DFT results

According to r2SCANh, Mg3ZnSi3As6Te (R3) has an electronic part of the relative permittivity (ε_el) of 8.49, a lowest optical phonon frequency ω_opt(Γ) of 71 1/cm and a top of the phonon spectrum at Γ with the LO–TO correction applied of 412 1/cm.
According to r2SCAN, Ca2ScTaO6 (P-1) has an electronic part of the relative permittivity (ε_el) of 4.35, a lowest optical phonon frequency ω_opt(Γ) of -21 1/cm and a top of the phonon spectrum at Γ with the LO–TO correction applied of 835 1/cm.